Simulation summary

Task: estimate the LAK on r2SCAN geometries result for an H on metal at an O vacancy holding two H (charge 0) in low-density amorphous structure of InGaZnO4 at 5.53 grams per cubic centimetre (remark: such values missed their lab check, which had only other elements; a learned potential made the glass; some sites aren't minima in HSE06; some sites include a lasting rearrangement of the glass).
Answer: ²H nuclear quadrupole coupling constant C_Q (mean absolute value, 16 sites) 0.070 MHz, minimum magnitude of the ²H quadrupolar coupling constant C_Q over 16 sites 0.041 MHz, maximum magnitude of the ²H quadrupolar coupling constant C_Q over 16 sites 0.087 MHz, spread (1 s.d.) in the absolute value of the nuclear quadrupole coupling constant C_Q of ²H among 16 sites 0.012 MHz, size of the quadrupole coupling C_Q of ²H (mean over the 3 sites where it's bonded to 1 Ga and 1 Zn) 0.082 MHz and size of the quadrupole coupling C_Q of ²H (mean over the 3 sites where it's bonded to 1 In) 0.069 MHz